First-principles data

We ran r2SCAN on an O atom (bonded to 2 Ga and 1 Zn; 2.74 Å from the defect) at interstitial H (charge -1; as a hydroxyl; nearest metals Ga at 2.2 Å, Ga at 2.5 Å, Ga at 2.7 Å, Zn at 2.8 Å and In at 3.0 Å) in non-crystalline InGaZnO4 (remark: such values missed their lab check; a learned potential made the glass; metals trap two of the electrons, and in HSE06 such forms are almost never as stable as charge +1; includes a lasting rearrangement of the glass) and found that its ¹⁷O quadrupole coupling constant (C_Q) is 5.14 MHz and its quadrupolar asymmetry parameter ηQ is 0.67.